compound  symmetry  case  functional  remark  result
the reaction Rh(C2H4)2(acac)* → Rh(C2H4)(acac)* + C2H4* on Rh(111) precovered with 5.7 NH per nm²  -  1.57 nm² cell, acac: acetylacetonate  RPBE//rev-vdW-DF2  the barrier may be far too high, as the path may not begin at the reactant's lowest pose; any barrier to entering the layer is left out; DFT didn't follow the whole path  apparent activation energy relative to the gas-phase reactant 3.18 eV
AlI3/Al3Ti(110) (Al termination, N(CH3)2 precoverage 3.6 nm⁻²)  -  1.4 nm² surface supercell  r2SCAN+rVV10//rev-vdW-DF2  the same calculation in rev-vdW-DF2 missed its lab check on clean surfaces; the layer rearranges into a higher form than its reference, and a lower one may exist  E_ad (negative = bound) -1.59 eV
amorphous In-Ga-Zn-O (In:Ga:Zn = 10:1:1)  -  In atom (bonded to 6 O at 2.14 to 2.28 Å), pristine, quenched model 7  LAK on r2SCAN geometries  such values missed their lab check, which had only other elements; a learned potential made the glass  C_Q (e²qQ/h) of ¹¹⁵In 165 MHz
Ta2N  P-31m  interstitial C atom, another low-lying site, C displaces N and occupies its site, adjacent to 6 Ta (host N off the lattice sites), 0.04 Å from the nearest ideal N site  r2SCAN meta-GGA  not checked against measurements; the lowest interstitial has a host atom off its site, which may take a high barrier to reach  site energy relative to the r2SCAN minimum, C surrounded by 6 Ta with displaced host N, ZPE-uncorrected 0.10 eV
aluminum- and yttrium-doped Pca2_1 HfO2 with the two dopants on 3.12% and 3.12% of the cation sites respectively and 1.56% of the O sites vacant for charge compensation  -  zero external stress, single Hf30AlYO63 SQS cell, lowest-lying free (unconstrained) switching path found, 32-f.u. cell  HSE06 on r2SCAN+rVV10 geometries  -  theoretical bandgap (at the transition state) 5.86 eV
gaseous SiH2(SH)  -  name: dihydrido(sulfanyl)silicon  binary-encounter-Bethe (BEB) theory on G0W0 levels//ωB97X-D3(BJ)  not checked against measurements  total electron ionization cross section at 70 eV 8.72 Å²; total electron ionization cross section at 100 eV 8.02 Å²; total electron ionization cross section at 200 eV 5.86 Å²; total electron ionization cross section at 500 eV 3.22 Å²; total electron ionization cross section at 1000 eV 1.90 Å²
N2O* → N2* + O* on Ru(0001) precovered with 1.3 dmpd nm⁻²  -  1.59 nm² cell, dmpd: 2,4-dimethylpentadienyl  harmonic transition-state theory on optB88-vdW//rev-vdW-DF2  the same calculation in rev-vdW-DF2 missed its lab check on clean surfaces' barriers  decadic logarithm of the forward rate coefficient in s⁻¹ at 200 °C 12.3; decadic logarithm of the forward rate coefficient in s⁻¹ at 300 °C 12.5; decadic logarithm of the forward rate coefficient in s⁻¹ at 400 °C 12.6; log10 of the reverse rate constant in s⁻¹ at 300 °C, per site at unit coverages -10.7; log₁₀ of the reaction probability per gas-surface collision at 300 °C, without blocking by the layer 0.0
thermal ALD of RuAl on Al-terminated RuAl(100) from RuCl4, then AlH(CH3)2  -  doses: 10 Pa for 2 s then 100 Pa for 10 s, with 5 s purges  a mean-field microkinetic model on rev-vdW-DF2 (worse than guessing on published processes)  this model missed its lab check; growth from the precursor alone may be false; self-limited growth, off the film's composition  net Al gain per ALD cycle at a substrate temperature of 100 °C 0.00 atoms/nm²; net Ru gain per ALD cycle at a substrate temperature of 100 °C 3.4 atoms/nm²
SiCl3 adsorbed on the Si-terminated NiSi2(111) surface pre-covered by 5.2 Cl nm⁻²  -  1.15 nm² surface supercell  rev-vdW-DF2  -  q_Bader(ads) -0.13 e; Δφ on adsorption -0.01 eV; highest harmonic wavenumber of the adsorbate 549 cm^-1
ordered Hf0.5Zr0.5O2  Pc  Ga substituting for Hf neighboring Ga substituting for Hf, polar orthorhombic phase, Hf and Zr in alternate (001) planes, charge -1, spin 1/2, about C1 symmetry, nucleus: O with 2 Hf at 2.04 to 2.14 Å and 1 Zr at 2.15 Å, 4.92 Å from the atom with the most spin  HSE06 hybrid DFT  this charge is never the stable one  ¹⁷O HFC principal value A_ii (lowest in magnitude) -0.36 MHz; ¹⁷O A-tensor eigenvalue of intermediate magnitude -0.48 MHz; ¹⁷O HFC principal value A_ii (greatest in magnitude) -8.91 MHz; core-polarization contribution to the ¹⁷O isotropic hyperfine coupling constant 2.31 MHz
a-Ta2O5 with OH coverage of 4.7 nm⁻²  -  Cl atom (bonded to Hf; accepting an H bond from O; one of 3 alike) of intact adsorbed HfCl4, adsorbed at a surface density of 0.79 × 10¹⁴ per cm²  r2SCAN ΔSCF on r2SCAN+rVV10 geometries  its lab check passed, but had no case like this; one small patch, and a learned potential made the glass; the surface is metastable, as it has a lower form  Cl 2p3/2 core-level binding energy (CLBE, from the surface's pre-adsorption vacuum level, aligned to one measured peak) 203.07 eV
Hf-site In near the a-HfO2/a-In2O3 interface  -  2.2 Å from interface 1 in a-HfO2, coordinated by 6 O  TASK  one site in one model; shallow levels aren't counted  stable charge state at the VBM of amorphous In2O3 1 e; stable charge state with the Fermi level at the conduction band minimum of a-In2O3 -1 e
loss of one O atom from adsorbed MoO2I2 to the Mo(321) surface, leaving MoOI2* and O*, at a NH precoverage of 12.6 per nm²  -  1.11 nm² surface supercell  RPBE//rev-vdW-DF2  the barrier may be too high, as the path starts above the reactants' lowest state; the layer rearranges into a higher form than its reference, and a lower one may exist  apparent activation energy relative to the gas-phase reactant -0.96 eV; E_TS(covered) − E_TS(clean), both relative to the gas phase 3.76 eV
argutite (GeO2)  -  Mo substituting for Ge, charge +1, spin 1/2, about D2h symmetry, nucleus: Ge with 6 O at 1.85 to 1.92 Å, 2.94 Å from the atom with the most spin, mean of 2 alike  DD-PBE0 on HSE06 geometries  the sign means little, as η is near 1  e²qQ/h of ⁷³Ge -17.3 MHz
4H-SiC  P63mc  Os on Si's site, 4H polytype, charge +2, spin 1, on the quasi-cubic site of Si, about C3v symmetry, nucleus: Os with 4 C at 1.94 Å, part of the defect and with the most spin  DD-PBE0 on HSE06 geometries  -  Voronoi atomic spin population ρ 1.127 electrons
AlN  -  Sc substituting for Al neighboring an Al monovacancy, charge -3, atom: N with 3 Al at 1.78 to 2.32 Å and 1 Sc at 1.94 Å, 1.9 Å from the defect  r2SCAN ΔSCF  such values missed their lab check  N 1s core-level shift relative to the perfect crystal -2.88 eV; initial-state component of the nitrogen 1s XPS chemical shift, referenced to the defect-free host -2.64 eV; final-state relaxation contribution to the N 1s BE shift from the perfect-lattice value -0.24 eV
SiCl on Ti5Si3(0001) with mixed Si/Ti termination  -  1.44 nm² surface supercell  optB88-vdW//rev-vdW-DF2  not checked against measurements; the program warned about an electronic state  average formation energy per adsorbate at a coverage of 0.7 nm⁻², relative to gas-phase SiH4, HCl and H2 -1.77 eV; average formation energy per adsorbate at a coverage of 2.1 nm⁻², relative to gas-phase SiH4, HCl and H2 -1.79 eV; average formation energy per adsorbate at a coverage of 11.1 nm⁻², relative to gas-phase SiH4, HCl and H2 -1.07 eV
a free-standing (001) film of 6 cation layers cut from polar orthorhombic (Pca21) HfO2  -  polar axis c, 1×2 cell, with 2 × (OH⁻ added on the positive face and H⁺ added on the negative face), doped with 2 Lu for Hf and 1 O vacancy per 52 Å² cell, dopants in the outermost cation layer at the polarization's negative face  LDA on r2SCAN+rVV10 geometries  not checked against measurements  lutetium dissolution energy (bixbyite Lu2O3 in, monoclinic HfO2 out) -0.340 eV per Lu
clean Al(111) surface  -  C atom (in C6H18HfN3; bonded to 3 H and N; one of 6 alike) of the adsorbed product of the step Hf(NMe2)4 → Hf(NMe2)3* + NMe2*, adsorbed at a surface density of 0.91 × 10¹⁴ per cm²  RPBE ΔSCF on r2SCAN+rVV10 geometries  not checked against measurements; the product may have lower forms; the hole is probably overscreened in this small cell; a charge-transfer final state, so the main line may lie higher  core-level C 1s binding-energy shift (relative to C bonded to 3 H and N in gaseous Hf(NMe2)4, a mean over 8 such atoms, after adding the adsorbate-free surface's work function) -0.65 eV
the reaction Pt(CH3)2(CO)2* + H* → Pt(CH3)(CO)2* + CH4* on Pt(111)  -  -  harmonic transition-state theory on optB88-vdW//rev-vdW-DF2  the same calculation in rev-vdW-DF2 missed its lab check on barriers; a ligand is bound by another atom than usual  log10 of the reverse rate constant in s⁻¹ at 300 °C, per site at unit coverages 3.0
tetragonal Hf0.5Zr0.5O2 in P42/nmc with Gd at 6.25% and Ge at 3.12% of the cation sites and O vacancies at 1.56% of the O sites for charge neutrality  -  unstressed, disorder represented by a single Zr15Hf14Gd2GeO63 quasirandom cell  HSE06 hybrid DFT  the same calculation in r2SCAN+rVV10 missed its lab check  one third of the trace of the static dielectric tensor at fixed strain 36.5; smallest principal value of ε_r^S (static) 20.6; intermediate principal static dielectric constant (strain-clamped) 43.5; maximum principal value of the clamped static dielectric tensor (constant strain) 45.3
anatase TiO2 (I41/amd) with Ce on 3.12% of the Ti sites (9.1×10²⁰ cm⁻³)  -  periodic array of neutral dopants, at the undoped r2SCAN lattice, no spin-orbit coupling  TASK on r2SCAN geometries  not checked against measurements  impurity scattering potential for electrons (rms matrix element times cell volume) at q = 0.66 Å⁻¹ and 0.12 eV from the conduction band edge 73 eV Å³
amorphous SiO2 with 4.1 × 10¹⁴ OH groups/cm²  -  reaction O-H* + O-BF2* → (O)2BF* + HF (later ligand exchange; following O-H* + BF3 → O-BF2* + HF; the grafted B is bonded to one O and one OH of the surface), 1.45 nm² surface cell  transition-state theory on RPBE//r2SCAN+rVV10  r2SCAN+rVV10 missed its lab check on barriers; one patch of a glass that a learned potential made  log₁₀(k/s⁻¹) for barrier crossing at 100 °C -2.4; log₁₀(k/s⁻¹) for barrier crossing at 200 °C 0.7; log₁₀(k/s⁻¹) for barrier crossing at 300 °C 2.7; log₁₀(k/s⁻¹) for barrier crossing at 400 °C 4.2
amorphous Ga2O3  -  O atom (of a hydroxyl; neighbours Ga at 1.87 Å (which has 4 O), Ga at 1.98 Å (5 O); H at 0.983 Å; 0.98 Å from the defect) at interstitial H (charge +1; as a hydroxyl; nearest metals Ga at 2.4 Å, Ga at 2.5 Å, Ga at 2.8 Å, Ga at 3.0 Å and Ga at 3.1 Å)  HSE06 on r2SCAN geometries  such values missed their lab check; a learned potential made the glass; includes a lasting rearrangement of the glass  nuclear quadrupole coupling constant C_Q of ¹⁷O 6.62 MHz; EFG asymmetry parameter η 0.73
the gas-phase dissociative electron attachment e⁻ + RuH(hfac)(CO)2 → RuH(hfac)(CO)⁻ + CO  -  hfac: hexafluoroacetylacetonato  B2GP-PLYP-D3(BJ)//ωB97X-D3(BJ)  not checked against measurements  E_th (thermochemical, 0 K) -0.02 eV
Si  -  substitutional Au neighboring an interstitial vanadium atom, charge +1, spin 1/2, about C2v symmetry, nucleus: Si with 4 Si at 2.33 to 2.42 Å and 1 V at 2.47 Å, 2.47 Å from the atom with the most spin, mean of 2 alike  PBEsol on HSE06 geometries  the ground state is unsure; may be spin-contaminated  Voronoi atomic spin population ρ 0.041 electrons
diamond (C)  -  substitutional Al neighboring substitutional As, charge +2, atom: Al with 9 C at 1.79 to 2.18 Å and 1 As at 2.23 Å, part of the defect  HSE06 ΔSCF on r2SCAN geometries  such values missed their lab check, which had only other elements; one k-point can split like atoms by about 0.3 eV  Al 2p binding energy minus that of aluminum substituting for carbon in charge state -1 6.34 eV
solid Ti(C9H27Si4)(NMe2)3 (C9H27Si4 has SMILES C[Si](C)(C)[Si-]([Si](C)(C)C)[Si](C)(C)C)  -  molecular crystal, space group R3c, 2 formula units per primitive cell, hypothetical packing copied from the Hf analogue  rev-vdW-DF2  this method missed its lab check on differences between like compounds; this functional's sublimation energies depend on the pseudopotentials  sublimation energy at 0 K without ZPE 137.9 kJ/mol; subl. enthalpy (298 K) 134.5 kJ/mol; static sublimation energy without molecular relaxation 142.9 kJ/mol; intramolecular energy change on going from the crystal conformation to the relaxed gas-phase conformation -4.9 kJ/mol
gas-phase dissociation GeCl3(hfac) → GeCl2(hfac) + Cl  -  hfac: hexafluoroacetylacetonato  PBE0-D3(BJ)//ωB97X-D3(BJ)  not checked against measurements  bond dissociation energy (BDE) at 0 K 2.80 eV
InAlP2 (P-4m2) with Be on 12.5% of the In sites (1.4×10²¹ cm⁻³)  -  ordered alloy, periodic array of neutral dopants, at the undoped r2SCAN lattice, no spin-orbit coupling  HSE06 on r2SCAN geometries  this method missed its lab check  Drude effective mass for an equal density of holes in the rigid bands of the undoped host 0.667 m_e; bare plasma energy for the same number of holes in the rigid bands of the undoped host 1.68 eV
MoSi2  I4/mmm  freestanding 1.19-nm-thick (101)-oriented thin film, 12 atomic layers, Si termination top and bottom, bulk-truncated d_12(Si–Mo) = 0.99 Å, ordered H adatoms (7.4 nm⁻²) on the top face only, 300 K, I ∥ [010], site-projected within atomic spheres  r2SCAN meta-GGA  -  fraction of the ballistic conductance carried by layer 12 from the top (Si) 7.7 %
O2 on amorphous Si3N4 with fluorine at 4.3 per nm² and NH at 4.3 per nm²  -  coverage 0.86 per nm², reacted: split into O (on N) and O (on Si), 1 O-O bond opened  HSE06-D3//r2SCAN+rVV10  not checked against measurements; one small patch, and a learned potential made the glass; the surface is metastable, as it has a lower form; other products may be lower  reactive adsorption energy from the gas (negative if exothermic) -0.01 eV